DFT results

Compound	Space group	Method	Result
orthorhombic TiAuSi	Pnma, No. 62	r2SCAN	resistivity times mean free path along worst axis 27.6 ×10⁻¹⁶ Ω m²
orthorhombic Sc2Zr3Zn3	Immm, No. 71	r2SCAN	energy of formation -0.23 eV per atom
tetragonal MnPd3Pt4	I4/mmm, No. 139	r2SCAN	volume 15.0 Å³ per atom
rhombohedral La3MgPt8	R3m, No. 160	r2SCAN	mean Bader charge (La) 1.56 e; mean Bader charge (Mg) 1.52 e; mean Bader charge (Pt) -0.78 e
NiPSe3	R-3	r²SCAN+rVV10	field gradient Vzz (Ni) 0.26 ×10²¹ V/m²; field gradient's asymmetry (Ni) 0.16; quadrupole coupling size (Ni) 1.02 MHz; highest NQR line (Ni) 0.514 MHz; field gradient Vzz (P) -0.82 ×10²¹ V/m²; field gradient's asymmetry (P) 0.03
Pd9Cu2In	P4/mmm	r2SCAN	electrons per atom (filled shells, In 5p) 1.9; band centre from the Fermi level (filled shells, In 5p) -3.73 eV
hexagonal Pd6SnSb2	P-62m, No. 189	r2SCAN	resistivity times mean free path along worst axis 20.0 ×10⁻¹⁶ Ω m²
SrAu2P	I-4m2	r2SCAN	electrons per atom (filled shells, Au 5d) 9.6; band centre from the Fermi level (filled shells, Au 5d) -4.92 eV; electrons per atom (filled shells, P 3p) 4.2; band centre from the Fermi level (filled shells, P 3p) -4.22 eV
tetragonal LiAgSO4	I-4, No. 82	HSE06	theoretical band gap 4.68 eV
Li3Mn2ZrSe6	C2/m	r2SCAN	volume 20.0 Å³ per atom
tetragonal KBiCu2F8	I422, No. 97	r2SCAN	volume 14.2 Å³ per atom
hexagonal Cr2Rh3Ir3	P-6m2, No. 187	r2SCAN	shear modulus 139 GPa; Young's modulus 354 GPa; Poisson ratio 0.28; density 15.1 g/cm³; hydrostatic bulk modulus 267 GPa; universal anisotropy index 0.36
BaSr2PbCl8	Pmmm	r²SCAN+rVV10	hole mass (along b) 1.2 m_e; hole mass (along a) 3.9 m_e; hole mass (along c) 4.8 m_e
rhombohedral Na2TlGaF6	R3, No. 146	r2SCAN	theoretical least direct gap 5.21 eV; theoretical band gap with spin-orbit coupling 4.82 eV
monoclinic sodium biselenate	P21/c, No. 14	r2SCAN	hole mass (at 2° from c) 6.0 m_e; hole mass (along b) 21 m_e
trigonal RbInHfCl6	P-31c, No. 163	r²SCAN+rVV10	energy of formation -1.96 eV per atom
Sr4SbAs2	I-42d	r²SCAN+rVV10	bulk modulus 39 GPa
TiFe4Al8	I4/mmm	r2SCAN	mean Bader basin volume (Ti) 12.3 Å³; mean Bader basin volume (Fe) 22.3 Å³; mean Bader basin volume (Al) 9.8 Å³
hexagonal LaPt3Al2	P6/mmm, No. 191	r2SCAN	unscreened plasma energy of free electrons 5.75 eV; least unscreened plasma energy over polarisations 3.74 eV; lowest plasmon 12.30 eV; plasmonic quality −ε1/ε2 at 633 nm 0.31; sunlight absorbed by an opaque piece 39 %; daylight through a 10 nm film 39 %
monoclinic Y4NiPt3	Pm, No. 6	r2SCAN	elastic constant (C46) 1.6 GPa
hexagonal Na3TmSi2O7	P63, No. 173	r2SCAN	nearest neighbours (Si–O) 1.61 Å; nearest neighbours (Tm–O) 2.20 Å; nearest neighbours (Na–O) 2.26 Å
cubic YNi4Cd	F-43m, No. 216	r2SCAN	mean Bader charge (Y) 1.62 e; mean Bader charge (Ni) -0.42 e; mean Bader charge (Cd) 0.07 e
orthorhombic LaRhPdAu	Pmmm, No. 47	r2SCAN	mean Bader basin volume (La) 17.9 Å³; mean Bader basin volume (Rh) 18.6 Å³; mean Bader basin volume (Pd) 18.0 Å³; mean Bader basin volume (Au) 20.7 Å³
hexagonal Hf2Co12Si7	P-6, No. 174	r2SCAN	log moment slope with log volume 2.60; hydrostatic bulk modulus 213 GPa